Calculated properties

[r2SCAN] CaZnAs4 in I41/a: ΔHf = -0.39 eV per atom
[r2SCAN] chromous sulfide (CrS) in P6₃/mmc, no. 194: ΔHf = -0.87 eV per atom [observed: CrS (phase not stated): formation enthalpy = -155.7 kJ/mol (298 K)]
[r2SCAN] AgZnAlO₃ in R3m, no. 160: ΔHf = -1.94 eV per atom
[r2SCAN] Y₂RhAg in P4/mmm, no. 123: ΔHf = -0.60 eV per atom